First-principles data

Crystal & Symmetry & System & Method & Remark & Result \\
\hline
h-TiAl$_{2}$ & - & neutral point defect Ti$_\text{Al}$ (site 1 of 3), periodic cell with 36 atoms & LAK & - & density of states within about 0.4 eV of the Fermi energy 0.512 states/eV per atom \\
Ag2MnSiO4 & P-3m1 & Pb substituting for Ag, under +3% of biaxial strain in the (0001) plane (on the ordered crystal's own axes), 25% Pb & r2SCAN+rVV10 & - & density of states within about 0.4 eV of the Fermi energy 0.239 states/eV per atom; spin polarisation in the vicinity of the Fermi level -9.98 %; total magnetization of the cell 6.046 μB; max. atomic spin moment m$_{s}$ 3.139 μB \\
Si5C3Ge2 & Cm & - & r²SCAN & - & density of states within about 0.4 eV of the Fermi energy 0.152 states/eV per atom \\
ThOs$_{2}$B$_{2}$ & Fddd & - & r²SCAN & - & density of states within about 0.4 eV of the Fermi energy 0.307 states/eV per atom \\
NbWSSe$_{3}$ & P3m1 & - & GFN1-xTB (tight binding) & doubtful: it relaxed to a cell whose proportions differ from the given one's by over 8% & density of states within about 0.4 eV of the Fermi energy 0.552 states/eV per atom \\
TaTi3Si4 & Pmmm & - & r²SCAN & - & density of states within about 0.4 eV of the Fermi energy 0.527 states/eV per atom \\
Cu$_{2}$SSe & P3m1 & point defect Sb$_\text{Se}$ (site 2 of 3), x_Sb = 16.7% & GGA-PBE & - & density of states within about 0.4 eV of the Fermi energy 0.331 states/eV per atom \\
C15 Laves phase BaPd2 & Fd-3m & neutral Pd vacancy, 24-atom cell & LDA & - & density of states within about 0.4 eV of the Fermi energy 0.293 states/eV per atom \\
LaThZn & Ima2 & - & r²SCAN & - & density of states within about 0.4 eV of the Fermi energy 1.082 states/eV per atom; frequency of the highest optical mode at Γ in the computed cell 176.2 cm^-1; mixing enthalpy with respect to I4/mcm Th$_{2}$Zn and I4/mcm La$_{2}$Zn 40.84 meV per atom \\
rhombohedral elemental antimony & - & neutral point defect N$_\text{i}$, 32-atom supercell at -2% (0001) epitaxial strain & GGA-PBEsol & - & density of states within about 0.4 eV of the Fermi energy 0.312 states/eV per atom \\
Ga$_{2}$AsSb & P3m1 & neutral point defect Cu$_\text{i}$, periodic cell with 36 atoms & optB88-vdW & - & density of states within about 0.4 eV of the Fermi energy 0.164 states/eV per atom \\
WTaGeSi$_{3}$ & P4mm & - & GGA-PBE & - & density of states within about 0.4 eV of the Fermi energy 0.236 states/eV per atom \\
SrTaNb2O6 & Amm2 & N substituting for O (next to 2 Nb), 1 in 18 & r2SCAN+SOC & doubtful: the average over energy may be far from the value at the Fermi level itself, and can even change the other way & density of states within about 0.4 eV of the Fermi energy 0.287 states/eV per atom \\
SnSi$_{5}$C$_{4}$Ge$_{2}$ & P3m1 & - & GFN1-xTB (tight binding) & - & density of states within about 0.4 eV of the Fermi energy 0.151 states/eV per atom \\
Cd$_{2}$Al$_{5}$ & I4/mmm & - & LDA & - & density of states within about 0.4 eV of the Fermi energy 0.388 states/eV per atom \\
Ru$_{5}$Si$_{3}$ & Pbam & neutral point defect V$_\text{Ru}$ (next to 8 Ru and 6 Si), periodic cell with 32 atoms & r²SCAN & - & density of states within about 0.4 eV of the Fermi energy 0.646 states/eV per atom \\
silver subfluoride (Ag$_{2}$F) & P$\bar{3}$m1 & point defect C$_\text{F}$, x_C = 11.1% & LDA & - & density of states within about 0.4 eV of the Fermi energy 0.237 states/eV per atom \\
HfTiSSe3 & P3m1 & Sb substituting for Se (site 3 of 3), 1 in 12 & r2SCAN+rVV10 & - & density of states within about 0.4 eV of the Fermi energy 0.248 states/eV per atom \\
Chevrel-phase Mo$_{6}$SnS$_{8}$ & - & - & r²SCAN & doubtful: the average over energy may be far from the value at the Fermi level itself, and can even change the other way & density of states within about 0.4 eV of the Fermi energy 0.487 states/eV per atom \\
AlFeCoNi & I4/mmm & - & GGA-PBE & - & density of states within about 0.4 eV of the Fermi energy 0.745 states/eV per atom; spin polarisation in the vicinity of the Fermi level -40.75 %; max. atomic spin moment m$_{s}$ 2.649 μB \\
A15 niobium stannide & - & - & SCAN & - & density of states within about 0.4 eV of the Fermi energy 1.093 states/eV per atom \\
Hf$_{3}$ZrN$_{4}$ & Pmmm & neutral point defect V$_\text{Hf}$ (site 1 of 2), periodic cell with 32 atoms & GGA-PBEsol & - & density of states within about 0.4 eV of the Fermi energy 0.286 states/eV per atom \\
HfZrAl$_{6}$ & Cmcm & - & LAK & doubtful & density of states within about 0.4 eV of the Fermi energy 0.225 states/eV per atom \\
WHfS2Te2 & P3m1 & - & LDA & - & density of states within about 0.4 eV of the Fermi energy 0.440 states/eV per atom \\